Formula & Symmetry & System & Functional & Remark & Result & measured \\
\hline
Mo$_6$WTa$_2$ & C2/m, #12 & - & DFT-PBEsol & without LO-TO splitting & top zone-centre optical mode 261 cm-1 & - \\
(110)-oriented AlCu$_3$Co surface & I4mm, #107 & 5.6-Å-thick slab & hybrid DFT (HSE06) & doubtful & workfunction 4.41 eV & - \\
NbTiZrN$_3$ & I4mm, #107 & $\mathrm{Nb_{Zr}}^{×}$, 30-atom supercell, referenced to the pure elements & r²SCAN+rVV10 & doubtful: it includes the strain energy of another functional's geometry & formation energy E$_f$ 1.57 eV & - \\
V9Cu & Cmmm & (010) surface, 7.9 Å film & r²SCAN+rVV10 & - & electronic density of states near the Fermi level (within about 0.2 eV) 1.213 states/eV per atom & - \\
delafossite CuYO$_2$ & R$\bar{3}$m, #166 & - & GW (G0W0 from r²SCAN) & - & calculated largest eigenvalue gap in the neighborhood of the Fermi level 3.655 eV; calculated E$_{gap}$ (HOMO-LUMO) 3.655 eV & CuYO2 (phase not stated): optical gap = 3.5 eV \\
SnZr$_4$PN$_2$ & P$\bar{6}$m2, #187 & - & DFT-PBEsol & - & compression modulus 170 GPa & - \\
CuHfSc & I4mm, #107 & $\mathrm{Vac_{Cu}}^{×}$, 27-atom simulation cell & DFT-PBEsol & - & electronic density of states near the Fermi level (within about 0.4 eV) 1.162 states/eV per atom & - \\
Sc7Si2Te2 & Imm2 & P substituting for Te (7-fold site), 1 in 6 & DFT (r2SCAN) & - & substitutional energy -0.35 eV & - \\
Al$_8$P$_6$AsSb & Amm2, #38 & $\mathrm{As_{P}}^{×}$ (site 3 of 3), 32-atom supercell, referenced to the pure elements & DFT (r2SCAN) & - & formation energy E$_f$ 0.19 eV & - \\
CdInSbS & R3m & (11-20) surface, 11.0 Å film & r²SCAN+SOC & - & electron affinity (EA) 3.96 eV & - \\
RuPdAs & F-43m & (110) surface, 6.1 Å film & DFT-PBEsol & - & workfunction 4.89 eV & - \\
Zn$_2$AcPN$_4$ & I$\bar{4}$2m, #121 & $\mathrm{Vac_{Zn}}^{×}$, 32-atom supercell, referenced to the pure elements & MACE-MPA-0 (machine-learned potential) & - & formation energy E$_f$ 1.76 eV & - \\
Cs2NaErF6 & I4/mmm & Rb substituting for Cs, 1 in 6 & MACE-MPA-0 (machine-learned potential) & not the ground state & substitutional energy 0.04 eV & - \\
PdZrSb & Pnma, #62 & $\mathrm{Pd_{Zr}}^{×}$, 24-atom supercell, referenced to the pure elements & hybrid DFT (HSE06) & doubtful: it includes the strain energy of another functional's geometry & formation energy E$_f$ 1.02 eV & - \\
(10$\bar{1}$0)-oriented InAu$_2$Sr surface & P6$_3$/mmc, #194 & 8.3-Å-thick slab & MACE-MPA-0 (machine-learned potential) & - & E$_{surf}$ 0.70 J m⁻² & - \\
WMnBaO$_6$ & P312, #149 & - & DD-RSH-CAM & - & calculated largest eigenvalue gap in the neighborhood of the Fermi level 4.339 eV; calculated E$_{gap}$ (HOMO-LUMO) 4.339 eV; largest atomic spin magnetic moment 3.288 μB & - \\
RuPd2O6 & P-31m & - & PBEsol+DMFT & - & calculated E$_g$ 0.00 eV & - \\
Co2Al & Cmmm & - & DFT (r2SCAN) & doubtful: it includes the strain energy of another functional's geometry & ΔE$_f$ -0.35 eV per atom & - \\
Ca3ScCoO6 & R-3c & Ir substituting for Co, 1 in 4 & hybrid DFT (HSE06) & doubtful: it includes the strain energy of another functional's geometry & substitutional energy 1.93 eV & - \\
ordered In$_{0.75}$Ga$_{0.25}$Te & - & isolated sheet & DFT (r2SCAN) & - & mean NN distance 2.736 Å; thickness between the outermost atoms 5.532 Å; lattice constant a 4.271 Å; lattice constant b 7.405 Å; mean interatomic distance between tellurium and its 3 nearest neighbouring atoms 2.813 Å & - \\
(11$\bar{2}$0)-oriented Al$_2$CuRu$_3$ surface & P$\bar{3}$m1, #164 & 6.3-Å-thick slab & HISS & - & workfunction 4.66 eV & - \\
AlCuCr & P4/nmm, #129 & - & DFT (r2SCAN) & - & ΔE$_f$ -0.10 eV per atom & - \\
baddeleyite-type TiO$_2$ & - & $\mathrm{W_{Ti}}$, 1/8 substitution & r²SCAN+D3(BJ) & - & net spin magnetization integrated over the cell 2 μB; largest atomic spin magnetic moment 0.674 μB & - \\
TiHf$_2$Se$_2$Te$_4$ & - & $\mathrm{Bi_{Te}}$ (next to 3 Hf) in a sheet, 1/12 substitution & hybrid DFT (HSE06) & doubtful: it includes the strain energy of another functional's geometry & substitutional energy 1.96 eV & - \\